hydrogenated amorphous silicon nitride (a-SiN:H, 20 at.% H, Si44N62H26 supercell), one CH4 molecule, static geometry at the minimum-energy site of one simulation cell, centre 2.72 Å from the closest atom of the guest-free glass, closest contact H···H = 2.21 Å by r2SCAN+rVV10 (remark: the glass is a bond-switching model) => net molecular charge (Bader) -0.01 e, internuclear distance of the longest bond in the molecule 1.096 angstrom, max. glass-atom displacement 0.02 angstrom, glass strain energy 0.00 eV
a-HfO2 with a surface OH coverage of 6.7 per nm², reaction Hf(NMe2)4 → HfC8H24N4(H)* (in which the surface's O-H bond parts, with what it took from the surface in brackets; Hf(NMe2)4 = tetrakis(dimethylamido)hafnium) at a full inhibitor layer of pyrrole (bound by pyrrole + OH* → C4H4N* + H2O; 3.3 per nm²), less one molecule per cell,, 1.19 nm² supercell by ωB97M-V//r2SCAN+rVV10 (remark: not checked against measurements; a product has no bond to the surface, and might desorb; one patch of a glass that a learned potential made) => ΔE_r for forming the adsorbed products from the non-interacting reactants -1.90 eV
Al(CH3)I2* dissociation to Al(CH3)I* + I* at the (111) surface of copper by rev-vdW-DF2 (remark: this method missed its lab check) => activation barrier relative to the adsorbed reactant 0.04 eV, transition-state energy relative to the gas-phase reactant -2.20 eV
low-density amorphous structure of InGaZnO4 at 5.53 grams per cubic centimetre, O atom (bonded to 1 Ga and 2 Zn; 3.08 Å from the defect) at an O vacancy (charge +2; the missing O was bonded to 1 In and 2 Ga; nearest metals In at 2.1 Å, Ga at 2.6 Å, Ga at 2.6 Å, In at 3.3 Å and Zn at 3.4 Å) by DFT-r2SCAN (remark: such values missed their lab check; a learned potential made the glass) => ¹⁷O quadrupole coupling constant (C_Q) 5.60 MHz, quadrupolar asymmetry parameter η_Q 0.71